Computed values

Ni2ZnGe [Fm-3m] / PBEsol / phonon-limited resistivity at 300 K: 17 μΩ cm
Nb3Ir2NiZnAl2 [Amm2] / PBEsol / phonon-limited resistivity at 300 K: 94 μΩ cm
Al3 Cu2 Ni1 Sc1 Y2 [Amm2] / PBEsol / phonon-limited resistivity at 300 K: 38 μΩ cm
C2 Mo1 Ta2 W1 [P3m1] / r2SCAN / phonon-limited resistivity at 300 K: 17 μΩ cm
In1 N1 Zr2 [R3m] / r2SCAN / phonon-limited resistivity at 300 K: 32 μΩ cm
La2SbSe [P4/mmm] / r2SCAN / phonon-limited resistivity at 300 K: 26 μΩ cm
Al1 Cu2 Ti1 [F-43m] / r2SCAN / phonon-limited resistivity at 300 K: 31 μΩ cm
IrRu3 [P63/mmc] / r2SCAN / phonon-limited resistivity at 300 K: 7 μΩ cm